DFT results

Compound & Symmetry & Method & Result \\
\hline
RbCu2H3 & Cmcm, No. 63 & r2SCAN with spin–orbit coupling & valence-band spin-splitting energy 0.00 meV; valence-band spin-splitting constant 0.00 eV Å; spin-splitting energy ΔE (CB) 0.00 meV; spin-splitting parameter α of the conduction band 0.00 eV Å \\
AgBiPdS3 & P212121, No. 19 & r2SCAN with spin–orbit coupling & valence-band spin-splitting energy 25 meV; spin-splitting energy ΔE (CB) 19 meV \\
K4HgAs2 & R-3m & r2SCAN with spin–orbit coupling & valence-band spin-splitting energy 0.00 meV; valence-band spin-splitting constant 0.00 eV Å; spin-splitting energy ΔE (CB) 0.00 meV; spin-splitting parameter α of the conduction band 0.00 eV Å \\
BaSe2S & P-421m & r2SCAN with spin–orbit coupling & valence-band spin-splitting energy 0.00 meV; valence-band spin-splitting constant 0.05 eV Å; spin-splitting energy ΔE (CB) 0.00 meV \\